First-principles data

Calculations on the (110) cubic FeAl surface in Pm-3m, cubic (6.0 Å film) with GGA-PBE yield a density of states within about 0.2 eV of the Fermi level of 1.232 states/eV per atom, a spin polarisation near the Fermi level of -69.08 % and a largest spin moment on one atom of 1.825 μB.
With GGA-PBEsol, we obtain for trigonal TiSSe in P3m1, trigonal a density of states within about 0.2 eV of the Fermi level of 0.264 states/eV per atom and a mean Fermi velocity of 3.726 10⁵ m/s.
With r²SCAN, we obtain for a two-dimensional crystal of monoclinic NbMoS4 in Cm, monoclinic (3 layers) a density of states within about 0.2 eV of the Fermi level of 0.454 states/eV per atom.
Calculations on the (100) tetragonal PdZnAl4 surface in I422, tetragonal (12.4 Å film) with r²SCAN (remark: doubtful) yield a density of states within about 0.2 eV of the Fermi level of 0.366 states/eV per atom.
Calculations on the (100) orthorhombic TiIrO4 surface in Cmmm, orthorhombic (12.8 Å film) with LDA yield a density of states within about 0.2 eV of the Fermi level of 0.458 states/eV per atom.
Calculations on the (100) rutile VO2 surface (6.9 Å film) with GGA-PBE (remark: doubtful) yield a density of states within about 0.2 eV of the Fermi level of 0.851 states/eV per atom.
With r²SCAN, we obtain for the (110) cubic LiRhAl2 surface in Fm-3m, cubic (6.4 Å film) a density of states within about 0.2 eV of the Fermi level of 0.442 states/eV per atom.
Calculations on the (010) orthorhombic TiTaSi4 surface in Amm2, orthorhombic (5.3 Å film) with PW91 yield a density of states within about 0.2 eV of the Fermi level of 0.647 states/eV per atom.
Calculations on the (10-10) surface of WMoC2 in P-3m1 (7.6 Å film) with GGA-PBEsol yield a density of states within about 0.2 eV of the Fermi level of 0.372 states/eV per atom.
With GGA-PBE, we obtain for inverse Heusler Mn2RuSi in F-43m, cubic (remark: doubtful) a density of states within about 0.2 eV of the Fermi level of 0.341 states/eV per atom, a mean Fermi velocity of 2.318 10⁵ m/s, a spin polarisation near the Fermi level of 91.20 % and a largest spin moment on one atom of 2.659 μB.
Calculations on orthorhombic SrGa2Al2 in Imm2, orthorhombic with GGA-PBEsol yield a density of states within about 0.2 eV of the Fermi level of 0.229 states/eV per atom.
With GGA-PBEsol, we obtain for a slab model of the (100) surface of TiSi (about 7 Å thick, with Nb for the outermost Ti) a density of states within about 0.2 eV of the Fermi level of 0.656 states/eV per atom.
With rev-vdW-DF2, we obtain for B11 ZrAg in P4/nmm a density of states within about 0.2 eV of the Fermi level of 0.575 states/eV per atom and a mean Fermi velocity of 4.887 10⁵ m/s.
With r²SCAN, we obtain for Zr2CS MAX phase a density of states within about 0.2 eV of the Fermi level of 0.190 states/eV per atom.
Calculations on the (110) surface of TiRuNiAl in P4mm (6.4 Å film) with GGA-PBEsol yield a density of states within about 0.2 eV of the Fermi level of 0.479 states/eV per atom.
Calculations on the (010) orthorhombic PdNiSi surface in Amm2, orthorhombic (5.6 Å film) with r²SCAN yield a density of states within about 0.2 eV of the Fermi level of 0.380 states/eV per atom.